DFT (PBEsol) run on WMoS4, 2D sheet, uniaxial strain of +2% parallel to the shortest primitive vector finished: in-plane transverse strain = -0.447 %
DFT (PBEsol) run on Mo3S4Te2, sheet, -0.8% uniaxial strain along a shortest lattice vector finished: in-plane transverse strain = 0.175 %